Simulation summary

a-InGaZnO4 at a low density of 5.53 g/cm³, O atom (bonded to 3 In and 1 Zn at 2.02 to 2.30 Å), quenched, defect-free, sample ID 7 | LAK on r²SCAN geometries (remark: such values missed their lab check; a learned potential made the glass) | electric quadrupole coupling constant C_Q of the O-17 nucleus: 1.78 MHz